Calculations on a (010)-oriented surface of Ca-Au-Sn compound CaAu₃Sn₃ (space group P2₁/m, monoclinic) (t_film = 9.4 Å) with r²SCAN yield a surface energy of 0.59 J/m². Calculations on a (010)-oriented surface of hafnium tantalum niobium carbide (Hf₃TaNb₂C₆) (space group C2/m, monoclinic) (t_film = 4.8 Å) with HSE12s (remark: doubtful: it includes the strain energy of another functional's geometry) yield a surface energy of 3.86 J/m². Calculations on a (110)-oriented surface of thallium indium fluoride (TlInF₃) (space group C2/m, monoclinic) (t_film = 8.4 Å) with LDA (remark: doubtful: it includes the strain energy of another functional's geometry) yield a surface energy of 0.36 J/m². With MACE-MPA-0 (machine-learned potential), we obtain for the (112̄0) Y₂Cu₂GeSn surface (space group P3m1, trigonal) (t_film = 6.5 Å) a surface energy of 1.21 J/m². Calculations on the (100) surface of MgRh2Zn2 (space group P4/mbm) (6.9 Å film) with LDA (remark: doubtful: it includes the strain energy of another functional's geometry) yield a surface energy of 1.91 J/m². Calculations on a (110)-oriented surface of Ca-Pd-Ag compound Ca₅Pd₄Ag (space group P4/mmm, tetragonal) (t_film = 5.0 Å) with HSE06 (remark: doubtful: it includes the strain energy of another functional's geometry) yield a surface energy of 0.64 J/m². Calculations on the (101̄1) ZrGe₂O₆ surface (space group P3̄1m, trigonal) (t_film = 12.4 Å) with HSE06 yield a surface energy of 1.14 J/m². Calculations on the (10-10) surface of Pd6Sn2Si (space group P-62m) (18.0 Å film) with PET-MAD-S 1.6 (machine-learned potential) yield a surface energy of 1.29 J/m². With HSE06, we obtain for a (100)-oriented surface of palladium indium antimonide (Pd₇InSb₂) (space group I4/mmm, tetragonal) (t_film = 6.0 Å) (remark: doubtful: it includes the strain energy of another functional's geometry) a surface energy of 1.06 J/m². Calculations on a (110)-oriented surface of strontium platinum hydride (Sr₂PtH₆) (space group Cmce, orthorhombic) (t_film = 5.1 Å) with optB88-vdW (remark: doubtful: it includes the strain energy of another functional's geometry) yield a surface energy of 0.79 J/m². With PBEsol+D3(BJ), we obtain for the (100) surface of In2AlAsSb2 (space group I-4m2) (6.6 Å film) (remark: doubtful: it includes the strain energy of another functional's geometry) a surface energy of 0.81 J/m². Calculations on a (100)-oriented surface of lanthanum iron iridium silicide (LaFeIrSi₂) (space group I4̄m2, tetragonal) (t_film = 12.2 Å) with PBEsol yield a surface energy of 2.04 J/m².